Calculated properties

1. amorphous Ga-Zn oxide (Ga:Zn = 5:1), Ga atom (bonded to 4 O at 1.83 to 1.85 Å) (the higher in coupling of 2 such), defect-free, quenched sample 6: DFT (r2SCAN) (remark: such values missed their lab check; a learned potential made the glass; the sign means little, as η is near 1) nuclear quadrupole coupling constant C_Q of ⁷¹Ga 14.8 MHz, electric field gradient asymmetry parameter 0.99